An O atom (bonded to 3 Ga and 1 Zn at 1.89 to 2.41 Å) in amorphous Ga-Zn oxide (Ga:Zn = 5:1) (defect-free, quenched sample 3) was studied in r2SCAN with semicore states (remark: such values missed their lab check; a learned potential made the glass), where its quadrupole coupling C_Q of ¹⁷O equals 3.22 MHz. Within r2SCAN, antipolar Pbca-Hf0.75Zr0.25O2 with 6.25% of the host cations replaced by aluminum and 1.56% of the oxygen sites left vacant to compensate (zero external stress, random alloy modelled by one Hf23Zr7Al2O63 SQS) (remark: not checked against measurements) is found to have a shortest edge of the pseudocubic cell of 5.002 Å, a middle edge of the pseudocubic cell of 5.063 Å and a longest edge of the pseudocubic cell of 5.210 Å. A neutral Pb atom on Ge's site in clean strained-Ge (001) surface (2×1, −3.0% in-plane strain) (1.20 nm² surface cell) was studied in HSE06-D3(BJ)//r2SCAN+rVV10 (remark: r2SCAN+rVV10 missed its lab check), where its segregation energy from the ninth atomic layer to the top atomic layer (negative if favourable) equals -1.30 eV, its segregation energy from the ninth atomic layer to the third atomic layer (between the dimer rows) (negative if favourable) equals -0.27 eV, its segregation energy from the ninth atomic layer to the fourth atomic layer (between the dimer rows) (negative if favourable) equals -0.19 eV and its segregation energy from the ninth atomic layer to the sixth atomic layer (negative if favourable) equals -0.01 eV. Within r2SCAN+rVV10, the reaction Ge-O-H* + TiCl4 → Ge-O-TiCl3* + HCl (next cycle's ligand exchange; following O-H* + GeCl4 → O-GeCl3* + HCl and then O-GeCl3* + H2O → O-GeCl2(OH)* + HCl and then O-GeCl2(OH)* + H2O → O-GeCl(OH)2* + HCl and then O-GeCl(OH)2* + H2O → O-Ge(OH)3* + HCl; the grafted Ge is bonded to one O of the surface) on (101) face of α-cristobalite (SiO2) bearing 4.9 single silanols (≡Si–OH) per square nanometre (1.63 nm² supercell) (remark: charges from the smooth valence density) is found to have a Bader charge of the reacting O atom at the transition state of -1.21 e, a Bader charge of the reacting H atom at the transition state of 0.51 e, a Bader charge of the reacting Ti atom at the transition state of 2.09 e and a Bader charge of the reacting Cl atom at the transition state of -0.54 e. free-standing monolayer h-BN with a six-atom hole (one ring) (66 sheet atoms per periodic cell) was studied in r2SCAN+rVV10, where its net spin moment equals 0.00 μB, its radius of the widest straight channel through the sheet (to the nuclei) equals 2.83 Å, its out-of-plane buckling equals 0.04 Å and its largest displacement of an atom as the defect relaxes equals 0.34 Å. Within transition-state theory with Eckart tunneling on PBE0-D3(BJ)//ωB97X-D3(BJ), the gas-phase ligand exchange V(N(CH3)2)4 + Si2H6 → VH(N(CH3)2)3 + CH3N(CH3)SiH2SiH3 (remark: not checked against measurements) is found to have a log10 of the rate constant in cm³ molecule⁻¹ s⁻¹ (100 °C, high-pressure limit) of -22.0, a log10 of the rate constant in cm³ molecule⁻¹ s⁻¹ (200 °C, high-pressure limit) of -20.6, a log10 of the rate constant in cm³ molecule⁻¹ s⁻¹ (300 °C, high-pressure limit) of -19.7 and a log10 of the rate constant in cm³ molecule⁻¹ s⁻¹ (400 °C, high-pressure limit) of -19.0. a bilayer of HfSSe (S-Hf-Se from the bottom) on GaSe midway between AbbA BaC and AbbA CbA stacking (site order bottom to top, uppercase = anion, coherently strained layers) was studied in LDA (remark: not checked against measurements), where its energy relative to AbbA BaC stacking equals 4.64 meV per unit cell, its interlayer spacing between the facing atomic planes equals 3.099 Å and its electrostatic potential step (vacuum above minus below) equals -125.3 mV. Within rev-vdW-DF2, the band of the umbrella of CH3 bonded to N (mixed with the antisymmetric deformation of CH3 bonded to N; 6 modes per cell) at the reacting site after the step Ge-H* + Hf(NMe2)4 → Ge-Hf(NMe2)3* + HNMe2 on H-terminated Ge(111) (one H per surface Ge atom) (cell area 1.2 nm²) (remark: the product may have lower forms) is found to have a harmonic wavenumber (intensity-weighted mean) of 1406 cm-1. Sc-N bond breaking by HF2⁻(aq) in ScN modeled as a Sc(OH)F(H2O)-NHSc(OH)2(H2O) cluster (3 additional explicit waters, etchant concentration 1 mol/L, via initial coordination of the entering group to the metal) was studied in ωB97M-V/SMD//B3LYP-D4 (remark: this method missed its lab check; the metal has fewer neighbors than in many solids, so may react far more easily than its film; the metal may hold too few waters; ωB97M-V's barriers on metals are below measured ones; forms with a further bridge, which can be much lower, were left out), where its Gibbs energy barrier at 25 °C (largest rise from the reactants or any minimum reached first) equals 48.6 kJ/mol and its log10 of the Eyring rate per bond in s⁻¹ (25 °C, 1 mol/L of etchant) equals 4.3. Within RPBE ΔSCF on r2SCAN+rVV10 geometries, a C atom (bonded to 3 H and C; one of 3 alike) of intact adsorbed tBuNH2 on bare Ir(111) (coverage 0.98 per nm²) (remark: not checked against measurements) is found to have a core-level C 1s binding-energy shift (relative to C bonded to 3 H and C in gaseous tBuNH2, after adding the adsorbate-free surface's work function) of -0.57 eV. Within HSE06 ΔSCF on r2SCAN geometries, an O atom (of a hydroxyl; neighbours Ga at 1.86 Å (which has 4 O), Ga at 1.95 Å (5 O); H at 1.009 Å; 1.01 Å from the defect) at interstitial H (charge +1; as a hydroxyl; nearest metals Ga at 2.4 Å, Ga at 2.4 Å, Ga at 2.6 Å, Ga at 2.7 Å and Ga at 3.4 Å) in Ga2O3 in the amorphous state (remark: a learned potential made the glass; without the cell's charged background, about 0.2 eV higher per unit of positive charge) is found to have a core-level O 1s binding-energy shift (relative to its element's mean in the defect-free film) of 1.47 eV. Interstitial Ru in Ge4SeS3 in P-1 (an ordered alloy) was studied in HSE06 (remark: a lower state may be missing; a charge may not be stable; unreliable, as a larger cell changes the relaxation energy greatly; this method missed its lab check on levels), where its relaxation energy (hole capture at charge 0) equals 0.32 eV and its mean phonon energy (hole capture at charge 0) equals 24 meV. Within PBEsol, tetragonal Hf0.5Zr0.5O2 in P42/nmc with Al at 6.25% and Ti at 3.12% of the cation sites and O vacancies at 1.56% of the O sites for charge neutrality (zero external stress, random alloy modelled by one Zr15Hf14Al2TiO63 SQS) (remark: the same calculation in r2SCAN+rVV10 missed its lab check; the tetragonal cell is distorted, and is tetragonal only on average) is found to have a mean static permittivity (at fixed strain) of 31.7, a lowest principal static permittivity (at fixed strain) of 21.7, a middle principal static permittivity (at fixed strain) of 36.1 and a highest principal static permittivity (at fixed strain) of 37.4. Within TASK on r2SCAN geometries, cubic diamond (Fd-3m) with 0.781% substitution of C by Sn (dopant density 1.4×10²¹ cm⁻³) (non-SOC calculation, ordered array of neutral impurities, host at its undoped r2SCAN lattice constants) (remark: not checked against measurements) is found to have a shift of the valence band edge on doping (aligned at the host's cores) of 0.387 eV, a spectral weight kept by the valence band edge of 65 %, a share of the valence band edge on Sn of 12 %, a shift of the conduction band edge on doping (aligned at the host's cores) of -0.004 eV, a spectral weight kept by the conduction band edge of 95 % and a share of the conduction band edge on Sn of 2.6 %. Within RPBE//rev-vdW-DF2, RuOF4 adsorbed on Zn-precovered Ru(0001) with 15.7 Zn atoms per nm² (surface cell area 1.02 nm²) (remark: the same calculation in rev-vdW-DF2 missed its lab check on clean surfaces; an adsorbed state may be short-lived; it binds differently on the clean surface) is found to have a change in adsorption energy from the clean surface (positive if weaker) of 1.34 eV. Within LAK on r2SCAN geometries, an O atom (bonded to 1 In and 3 Zn at 1.99 to 2.12 Å) in amorphous indium-zinc oxide (1:5 In:Zn) (no defects, quench #3) (remark: such values missed their lab check; a learned potential made the glass) is found to have a quadrupole coupling C_Q of ¹⁷O of 2.11 MHz. Within RPBE//rev-vdW-DF2, the surface reaction CH3CHCH2N(CH3)CH3_ads → CH3N(CH3)CH2CHCH2_ads + H_ads on NiSi(010) terminated by both Ni and Si atoms (axis convention b < a < c) (remark: not checked against measurements) is found to have a reaction energy (each species adsorbed separately) of -0.19 eV. Within r2SCAN+rVV10, a bilayer of MoSiGeN4 (N-Ge-N-Mo-N-Si-N from the bottom) on MoSiGeN4 (N-Si-N-Mo-N-Ge-N from the bottom) in AbBcBbA BaAcAaB stacking (bottom-up stacking notation, uppercase anions) (remark: not checked against measurements) is found to have a valence band maximum relative to the vacuum above (at Γ) of -5.156 eV, a share of the valence band maximum on layer 1 from the bottom of 50 %, a share of the valence band maximum on layer 2 from the bottom of 50 %, a conduction band minimum relative to the vacuum above (at K) of -3.806 eV, a share of the conduction band minimum on layer 1 from the bottom of 50 % and a share of the conduction band minimum on layer 2 from the bottom of 50 %. Ga_Si near the Si3N4/GaN polar-face interfaces (2.6 Å into the amorphous Si3N4 from interface 1, the Ga face, (0001), of GaN against Si3N4, at a site bonded to 4 N, Fermi level at the VBM of GaN, against α-Ga and Si) was studied in HISS (remark: one site in one model; the defect moves or rebonds away from this site; a hybrid's energy for a metal is a doubtful reference; not checked against measurements), where its formation energy (charge 0) equals 3.99 eV and its formation energy (charge -1) equals 5.14 eV. the polar Pca2₁ phase of HfO2 with 6.25 cat.% Sr and 6.25 cat.% Mo (0 GPa, Hf28Sr2Mo2O64 quasirandom supercell, single configuration, single domain, 1-axis on the long axis, 3-axis on the polarization vector as defined from cubic fluorite) was studied in r2SCAN (remark: not checked against measurements), where its elastic constant C44 equals 83 GPa, its elastic constant C55 equals 69 GPa and its elastic constant C66 equals 109 GPa. Within LAK on r2SCAN geometries, an O atom (bonded to 1 In and 3 Zn; 2.79 Å from the defect) at interstitial H (charge -1; as H on metal; nearest metals Zn at 1.7 Å, In at 2.0 Å, Zn at 2.8 Å, In at 3.3 Å and Zn at 3.4 Å) in amorphous In-Ga-Zn oxide (In:Ga:Zn = 1:1:4) (remark: such values missed their lab check; a learned potential made the glass; usually not the lowest form at this charge; the sign means little, as η is near 1) is found to have a quadrupole coupling C_Q of ¹⁷O of 1.75 MHz. A Ga atom (bonded to 4 O at 1.85 to 1.92 Å) in amorphous indium-gallium oxide (3:1 In:Ga) (no defects, quench #7) was studied in LAK on r2SCAN geometries (remark: such values missed their lab check; a learned potential made the glass), where its quadrupole coupling C_Q of ⁷¹Ga equals 14.5 MHz. Within DD-r2SCAN, an arsenic dopant on a nitrogen site next to a boron dopant on a gallium site (AsN–BGa) in wurtzite gallium nitride in P63mc, no. 186 (total magnetic moment 1 μB for q = +1 and 0 μB for q = 0) (remark: such values missed their lab check) is found to have a vertical emission energy if radiative (electron capture at charge +1) of 2.06 eV, a vertical photoionization energy (electron release from charge 0) of 3.40 eV, a vertical emission energy if radiative (hole capture at charge 0) of 0.29 eV and a vertical photoionization energy (hole release from charge +1) of 1.63 eV. Sn on In's site next to Zn on In's site in bixbyite In2O3 in Ia-3 (charge 0, on the In site with 6 O at 2.13 to 2.23 Å and the In site with 6 O at 2.18 Å, atom: O with 1 Sn at 2.05 Å, 2 In at 2.13 to 2.21 Å and 1 Zn at 2.41 Å, 2.1 Å from the defect) was studied in HSE06 ΔSCF on r2SCAN geometries (remark: such values missed their lab check), where its core-level O 1s binding-energy shift (relative to the perfect crystal) equals -0.07 eV.